{"compound": "diamond cubic Si", "space_group": "Fd-3m", "system": "C on Si's site next to Ga on Si's site, charge -1, C3v symmetry", "method": "PBEsol at r²SCAN's lattice", "average C–Si bond length (3 bonds of the defect C, 64-site supercell, single k-point) [Å]": 1.972}
{"compound": "interstitial O in amorphous InGaZnO4 (cooled at 3 K/ps)", "system": "at a site where it rests at charge 0 as a peroxide ion, with O bonded to Ga at 1.89 Å, Zn at 2.01 Å, Ga at 2.27 Å, and O bonded to Ga at 1.96 Å, Zn at 2.26 Å", "method": "r2SCAN meta-GGA", "remark": "a learned potential made the glass; not checked against measurements, and a related check on crystals missed; the RPA puts such levels lower in energy; one site in one model", "transition level ε(0/2-) measured down from the CBM [eV]": 0.78}